First-principles data

- AuFe4Rh5 (P4/mmm): r2SCAN meta-GGA density of states at the Fermi energy 0.47 per eV per atom
- O6Pb2TaY (C2/m): r2SCAN meta-GGA effective mass of electrons normal to the (100) plane 0.24 m0, electron m* (∥ b) 0.41 m0, me* along c 0.55 m0
- Li6CuB4O10 (P-1): HSE06 hybrid DFT magnitude of the largest Cu magnetic moment within atomic spheres 0.75 μ_B
- Li4PuS8Sc3 (R-3m): r2SCAN meta-GGA valence-band effective DOS at 300 K 1.4e+20 per cm³, energy separation to the next valence band of the same spin 0.00 eV, energy separation between the spin-up and spin-down valence-band maxima 1.43 eV
- Li2Tl2Se3S (C2): r²SCAN+rVV10 hole band mass in a direction inclined at 17° to [100] 0.36 m0, hole effective mass along the b axis 0.97 m0, m* of holes at 17° from the normal to (001) 3.2 m0
- Mo3Nb4V2 (P-3m1): r2SCAN meta-GGA ε″ (interband, 0.5 eV) 123, ε″ (interband, 0.75 eV) 61, ε″ (interband, 1 eV) 36, ε″ (interband, 1.25 eV) 29, ε″ (interband, 1.5 eV) 26, ε″ (interband, 2 eV) 26
- NiRhTaZn (F-43m): r2SCAN meta-GGA average Bader volume per Ta atom 13.3 Å³, average Bader volume per Ni atom 12.9 Å³, average Bader volume per Rh atom 17.7 Å³, average Bader volume per Zn atom 11.6 Å³
- Ba2CaP2 (P21/c): r²SCAN+rVV10 valence-band separation Ev1 − Ev2 0.00 eV
- BiRbSe2 (R-3m): r²SCAN+rVV10 valence-band separation Ev1 − Ev2 0.37 eV
- Au4MgZr (Cmmm): r2SCAN meta-GGA number of 4d electrons per zirconium atom in filled states 3.3, mean energy of the filled zirconium 4d states measured from the Fermi level -2.73 eV, number of 5d electrons per gold atom in filled states 9.7, mean energy of the filled gold 5d states measured from the Fermi level -4.83 eV
- C18H22N4O4 (P-1): r²SCAN+rVV10 electron effective mass at 19° from the normal to the bc plane 2.4 m0, me* at 19° from b 7.1 m0, me* at 5° from the ab-plane normal 19 m0
- Pd2Sn2Sr (C2/m): r2SCAN meta-GGA ε″ (interband, 3 eV) 7.3, ε″ (interband, 5 eV) 5.9